Simulation summary

Formula & Space group & Functional & Alloy formation enthalpy from the P21/m parent compounds HfS$_{3}$ and ZrS$_{3}$ [meV/atom] \\
\hline
HfZrS$_{6}$ (hafnium zirconium sulfide) & Pm, No. 6 & DFT (LDA) & 0.347 \\